First-principles data

rhombohedral Ca4MgTe5 (R-3m, #166); HSE06; lattice constant a 4.447 Å; lattice constant c 54.56 Å; density 4.386 g/cm³; mean distance to the nearest neighbour 3.129 Å; shortest distance between two atoms 3.028 Å